First-principles data

formula	symmetry	theory	remark	result
Mg2NiRu3Sb2	P-4m2	DFT (r2SCAN)	-	volume 15.1 Å³/atom
CeCu2Al5	Immm	DFT (r2SCAN)	the magnetic order is undecided	net moment 0.12 μB/atom